DFT results

Q: What does HSE06 give for the scandium interstitial in elemental silicon (charge +1, spin 1, about C3v symmetry, nucleus: Si with 4 Si at 2.35 to 2.36 Å, 4.53 Å from the atom with the most spin, mean of 6 alike) (remark: the ground state is unsure)?
A: The Voronoi spin population of the atom is 0.011 electrons, the site-projected net spin of s character (PAW sphere) is 0.003 electrons and the d contribution to the site's PAW-sphere spin magnetisation is 0.001 electrons.

Q: What does PBEsol on HSE06 geometries give for Al on Si's site next to interstitial O in 4H-SiC (space group P63mc) (4H polytype, charge 0, spin 1/2, on the quasi-cubic site of Si, about Cs symmetry, nucleus: Si with 1 O at 1.67 Å and 3 C at 1.83 to 1.85 Å, 2.63 Å from the atom with the most spin)?
A: The Voronoi spin population of the atom is 0.015 electrons.